Calculated properties

We ran r²SCAN+rVV10 on the etch step (*Si)SiF3 + HF(g) → *SiH + SiF4(g) (HF breaking the last Si-Si back bond) on Si(111) capped by a monolayer of H, one on each topmost Si (periodic surface cell, 1.15 nm² in area) and found that its zero-point correction to the activation barrier (from the adsorbed state) is -0.12 eV, its zero-point correction to the transition-state energy (relative to the separated reactants) is -0.06 eV, its zero-point correction to the adsorption energy before reaction is 0.06 eV and its zero-point correction to the reaction energy (from the separated reactants to the separated products) is 0.02 eV. We ran r²SCAN+rVV10 on the reaction O-H* + HfCl4 → O-HfCl3* + HCl (first ligand exchange) on α-quartz SiO2(0001) with 9.7 geminal silanols per nm² (slab model with a 1.44 nm² lateral cell) and found that its zero-point correction to the activation barrier (from the adsorbed state) is -0.13 eV, its zero-point correction to the transition-state energy (relative to the separated reactants) is -0.10 eV, its zero-point correction to the adsorption energy before reaction is 0.02 eV and its zero-point correction to the reaction energy (from the separated reactants to the separated products) is -0.13 eV.